DFT results

## single Ti adatom on 1 ML pseudomorphic Ti/Ta(110)
RPBE results
remark: the same calculation in r2SCAN+rVV10 missed its lab check on metal adatoms; functionals disagree on its spin; the added element's arrangement is assumed
energy of adsorption from the free atom (negative for stable adsorption): -3.624 eV

## a-Al₂O₃ with a surface OH coverage of 7.2 per nm², MoO2Cl2 adsorbed on a full inhibitor layer of (diethylamino)trimethylsilane (bound by SiMe3(NEt2) + H* → SiC3H9* + C4H11N; 2.7 per nm²), less one molecule per cell,, 1.11 nm² surface unit cell
transition-state theory on r²SCAN+rVV10 results
remark: not checked against measurements; one patch of a glass that a learned potential made; the slab has a lower form; with estimated vibrations
Arrhenius Ea for molecular desorption at 400 °C: 1.24 eV
base-10 logarithm of the Arrhenius A factor for non-dissociative desorption in s⁻¹ at 400 °C: 17.8
log10 of the rate constant for non-dissociative desorption in s⁻¹ at 250 °C: 5.8
log10 of the rate constant for non-dissociative desorption in s⁻¹ at 400 °C: 8.5
log10 of the rate constant for non-dissociative desorption in s⁻¹ at 550 °C: 10.2

## Cu (111), bare, reaction [C4H4N]* + HfCp(NMe2)3 → NMe2* + [C4H4N]Hf(C5H5)(NMe2)2* (HfCp(NMe2)3 = (cyclopentadienyl)tris(dimethylamido)hafnium) at a full inhibitor layer of pyrrole (bound by pyrrole → C4H4N* + ½ H2; 4.0 per nm²), 1.48 nm² surface unit cell
rev-vdW-DF2//r²SCAN+rVV10 results
remark: not checked against measurements; from a constrained structure, not a true saddle
ΔETS (vs. separated reactants): 0.93 eV
transition-state energy relative to the adsorbed state: 1.76 eV

## first-formed intermediate in the aqueous reaction of NH₂O⁻ with the SiO₂ model cluster Si(OSiH₃)F₂-OSiH₃ that breaks the silicon–oxygen bond, 3 further explicit waters, etchant at 1 mol/L, associative path; at this point: adduct
B3LYP-D4/C-PCM results
Si(central)–O(leaving) bond length: 1.680 angstrom

## gaseous SnMe2Et⁻, singlet, anion of: ethyldimethyltin
ωB97X-D3(BJ) results
stockholder (Hirshfeld) charge on Sn: -0.06 e
net charge on each methyl ligand from Hirshfeld population analysis: -0.31 e
Hirshfeld charge of the ethyl ligand: -0.33 e

## amorphous InGaZnO4 of low density (4.75 g/cm³), In atom (bonded to 5 O at 2.10 to 2.52 Å), defect-free, quenched sample 1
DFT-r2SCAN results
remark: such values missed their lab check, which had only other elements; a learned potential made the glass; the sign means little, as η is near 1
¹¹⁵In quadrupole coupling C_Q (eQV_zz/h): -127 MHz
quadrupolar asymmetry parameter ηQ: 0.92

## V_O with added H near the a-Al₂O₃/a-InGaZnO₄ interface, 2.0 Å from interface 2 on the amorphous Al₂O₃ side
TASK results
remark: one site in one model; a metastable level in HSE06; the passivant doesn't stay bonded at the defect; includes a wider rearrangement of the stack; the same calculation in HSE06 missed its lab check
+2/+1 trap level above the valence band edge of amorphous InGaZnO₄: 0.66 eV

## gas-phase reaction ZrCl(OMe)3 → ZrCl(OMe)2 + OMe
a collision-limit estimate on ωB97M(2)//PBE0-D3(BJ) results
remark: not checked against measurements
log10 k∞ (s⁻¹), upper bound, 200 °C: -32.4
log10 k∞ (s⁻¹), upper bound, 300 °C: -23.2
log10 k∞ (s⁻¹), upper bound, 400 °C: -16.8

## freestanding (011)-oriented ZrO₂ thin film 8 cation layers thick, cut from the ferroelectric orthorhombic Pca2_1 phase, spontaneous polarization along c, positive termination gains 1 Cl⁻ and negative termination gains 1 H⁺, both per 38 Å²
PBEsol on r²SCAN+rVV10 geometries results
remark: not checked against measurements; rough, as the bare film leaves this phase
E_ads per charge pair put on the faces of the bare film by taking up HCl (negative if favourable): -1.001 eV

## dissociation of adsorbed N₂O into adsorbed NO and N on Ru(0001) with 1.3 preadsorbed ethylbenzene molecules per nm², 1.59 nm² cell, PhEt: ethylbenzene
harmonic transition-state theory on r²SCAN+rVV10//rev-vdW-DF2 results
remark: the same calculation in rev-vdW-DF2 missed its lab check on clean surfaces' barriers
log10 of the rate constant of the forward reaction in s⁻¹ at 200 °C: 11.5
log10 of the rate constant of the forward reaction in s⁻¹ at 300 °C: 11.7
log10 of the rate constant of the forward reaction in s⁻¹ at 400 °C: 11.9
log10 of the reverse rate constant in s⁻¹ at 300 °C, per site at unit coverages: -7.8
log10(sr) at 300 °C, with sr the reactive sticking coefficient without blocking by the layer: 0.0

## elementary step Al(CH₂CHCH₂)I₂* → AlI₂* + CH₂CHCH₂* on CoAl(110) with mixed Al/Co termination
harmonic transition-state theory on r²SCAN+rVV10//rev-vdW-DF2 results
remark: the same calculation in rev-vdW-DF2 missed its lab check on barriers; only an estimate, as no saddle converged; the slab's lower magnetic state isn't used
reactive sticking coefficient at 300 °C (log10): 0.0

## pristine (100) surface of TiN, reaction HCOOH → O2CH* + H* (by O-H scission, with the H going to the surface's N), 10 Pa gas pressure, 1.16 nm² cell
transition-state theory on r²SCAN+rVV10 results
remark: this method missed its lab check on sticking probabilities; the product can fall back, so it assumes a further step that takes 1 s
log10 of net reaction events per site per second at 150 °C, disregarding competing reactions: 4.6
log10 of net reaction events per site per second at 250 °C, disregarding competing reactions: 4.2
log10 of net reaction events per site per second at 350 °C, disregarding competing reactions: 1.7
log10 of net reaction events per site per second at 450 °C, disregarding competing reactions: -0.3

## oxygen vacancy (V_O) in the vicinity of the Al₂O₃/GaN(0001) interface, 1.7 Å into amorphous Al₂O₃ from interface 2 (N face, (0001̄), of GaN), site bonded to 3 Al, EF at the GaN VBM, relative to O₂ molecules
DFT-HSE06 results
remark: one site in one model; not checked against measurements
defect formation energy in charge state +1: 4.19 eV

## gaseous Ga(OAc)3, name: tris(acetato)gallium
ωB97X-D3(BJ) results
zero-point energy EZP: 4.260 eV

## gas-phase dissociation BMe2(OH2) → BMe(OH2) + CH3
ωB97M-V//ωB97X-D3(BJ) results
remark: not checked against measurements; a ligand is only loosely held, with no true bond
dissociation energy at 0 K: 3.13 eV

## clean Ge(001)-(2×1) surface, reaction GeH4(g) → GeH3* + H* (dissociative adsorption; GeH3 goes to the Ge atom and H to the Ga atom) at the two atoms of one dimer (bare Ge and bare Ga), surface cell area 2.56 nm²
RPBE//r²SCAN+rVV10 results
remark: not checked against measurements
ΔE_ads before reaction (negative if bound): 0.12 eV
ΔE_rxn from the separated reactants to the product: -0.48 eV

## silicon-I, Rh at a substitutional site, net magnetization 0 μB (q = +1), 1 μB (q = 0)
DD-r²SCAN results
remark: such values missed their lab check
ΔE_rel at q = +1, initial geometry q = 0: 0.17 eV
Huang–Rhys S of the final charge state +1 after a vertical transition at the geometry of charge state 0: 9.8
effective vibrational quantum ħΩ at charge +1 along the generalized coordinate Q between charge states +1 and 0: 17 meV
ΔE_rel at q = 0, initial geometry q = +1: 0.16 eV
Huang–Rhys S of the final charge state 0 after a vertical transition at the geometry of charge state +1: 9.7
effective vibrational quantum ħΩ at charge 0 along the generalized coordinate Q between charge states +1 and 0: 17 meV

## gas-phase reaction Si(CH3)3(N(CH3)2) → SiH(CH3)3 + CH3NCH2
r²SCAN-D4//PBE0-D3(BJ) results
remark: the same calculation in ωB97M-V missed its lab check on main-group barriers
activation enthalpy at 298 K (one step): 321.3 kJ/mol

## amorphous SiO₂ surface with 4.1 OH nm⁻², etch step (*O)3Si(OH) + HF(g) + H2O(g) → (*O)3SiF + H2O(g) + H2O(g) (HF replacing OH, with H2O as the proton's relay), starting geometry around one Si atom: Si-O bonds of 1.59, 1.61, 1.64 and 1.65 Å, in a cell of 1.45 nm²
transition-state theory on r²SCAN+rVV10 results
remark: this method missed its lab check on barriers; one patch of a glass that a learned potential made; one site of one small amorphous model; the surface is metastable, as it has a lower form
log10 of the kinetic constant in s⁻¹ for the adsorbed molecule passing over the barrier at 25 °C: -7.7
log10 of the kinetic constant in s⁻¹ for the adsorbed molecule passing over the barrier at 250 °C: 0.6
log10 of the kinetic constant in s⁻¹ for the adsorbed molecule passing over the barrier at 600 °C: 5.0

## O-covered Ir(111) (0.25 ML, fcc sites, 2×2), C atom (in C2H5Zn; bonded to 2 H, C and Zn) of reacted ZnEt2 (split into C2H5Zn (on Ir) and C2H5 (on Ir)), surface concentration Γ = 0.98 nm⁻²
PBEsol ΔSCF on r²SCAN+rVV10 geometries results
remark: not checked against measurements; other products may be lower
core-level C 1s binding-energy shift (relative to C bonded to 2 H, C and Zn in gaseous ZnEt2, after adding the adsorbate-free surface's work function): -0.92 eV

## beta-silicon nitride, C at an interstitial site, charge +1, spin 1/2, about C1 symmetry, nucleus: C with 2 N at 1.36 to 1.50 Å and 1 Si at 1.82 Å, part of the defect and with the most spin
DFT-HSE06 results
smallest-magnitude principal value of the ¹³C hyperfine tensor: 27.6 MHz
intermediate-magnitude principal value of the ¹³C hyperfine tensor: 28.9 MHz
¹³C hyperfine principal value Azz (largest in magnitude): 242 MHz
core-polarization correction to the ¹³C Fermi-contact hyperfine coupling: -83.0 MHz

## gas-phase dissociative electron attachment e⁻ + PhCHO → C7H5O (SMILES O=[C]c1ccccc1) + H⁻, parent molecule: benzaldehyde
PBE0-D3(BJ)//ωB97X-D3(BJ) results
remark: not checked against measurements
thermochemical onset at 0 K: 3.15 eV

## COH/RhSi(011) (MnP-type, Si-terminated, axes b < a < c)
rev-vdW-DF2 results
q_ads (Bader): -0.61 e
adsorption-induced work function change at a coverage of one adsorbate per 1.58 nm²: -0.17 eV
upper end of the adsorbate's harmonic vibrational spectrum: 3449 cm⁻¹

## amorphous In-Ga-Zn oxide (In:Ga:Zn = 1:1:4), O atom (neighbours Ga at 1.87 Å (which has 4 O), Zn at 1.95 Å (4 O), Zn at 2.03 Å (5 O), Zn at 2.20 Å (5 O); 3.74 Å from the defect) at an O vacancy (charge +2; the missing O was bonded to 1 In, 1 Ga and 1 Zn; nearest metals Ga at 1.9 Å, In at 2.1 Å, Zn at 2.3 Å, Zn at 3.2 Å and Zn at 3.3 Å), 1 eV broadening, energy scale calibrated to ZnO's measured peak
LAK with a full core hole on r²SCAN geometries results
remark: not checked against measurements; a learned potential made the glass; includes a lasting rearrangement of the glass
O K-edge XANES peak height (absolute cross section, peak 1 of 2): 1.44 Mb
maximum cross-section σ_max of O K-edge absorption peak 2 of 2: 0.53 Mb